First-principles data

At the HSE level, Ta2Cr [I4/mmm] shows a D(E) averaged from about 0.2 eV below to about 0.2 eV above E_F of 0.824 states/eV per atom and a mean Fermi speed of 4.281 10⁵ m/s.

According to LDA, SrAg2AlSe4 [I222] has a D(E) averaged from about 0.2 eV below to about 0.2 eV above E_F of 0.317 states/eV per atom.

According to GGA-PBEsol, Pd3Cu2In2 [R-3m] (+1% biaxial strain in the (0001) plane) has a D(E) averaged from about 0.2 eV below to about 0.2 eV above E_F of 0.364 states/eV per atom, an E_strained − E_unstrained of 2.815 meV/atom and an average in-plane stress (σ_xx + σ_yy)/2 (tensile > 0) of 2.877 GPa.

At the HSE level, L12 TiAl3 [Pm-3m] (-1.5% biaxial strain in the (001) plane) shows a D(E) averaged from about 0.2 eV below to about 0.2 eV above E_F of 0.437 states/eV per atom and a mean Fermi speed of 6.699 10⁵ m/s.